Computed values

- a free-standing (001) film of 2 cation layers cut from brookite (Pbca) TiO2, indexed on a 9.2 × 5.4 × 5.1 Å cell, bare: LDA on r2SCAN+rVV10 geometries (remark: not checked against measurements; these methods wrongly put other TiO2 phases below rutile) parent-crystal energy referenced to the bulk P42/mnm rutile phase -31.7 meV per cation